With r2SCAN, we obtain for Li diffusion by exchange with a vacancy in W (Im$\bar{3}$m) (on W's site, paired with a vacancy of W) (remark: not checked against measurements) a migration barrier (in all three dimensions) of 1.87 eV, a top of the highest hop in which the guest moves (above the lowest guest-vacancy pair) of 0.57 eV and a solute-vacancy binding energy (positive if they attract) of 0.03 eV.